Computed values

compound, space group, case, theory, remark, principal ¹⁹F hyperfine value (smallest in size) [MHz], principal ¹⁹F hyperfine value (middle in size) [MHz], principal ¹⁹F hyperfine value (largest in size) [MHz], core-polarization part of the isotropic ¹⁹F hyperfine coupling [MHz]
alpha-quartz SiO2, P3221, "F on O's site next to a vacancy of O, charge 0, spin 1/2, about C1 symmetry, nucleus: F with 1 Si at 1.59 Å, part of the defect, 2.83 Å from the atom with the most spin", HSE06, in a test radical the isotropic part was over 25% off the all-electron value, 23.7, 25.2, 43.9, -3.48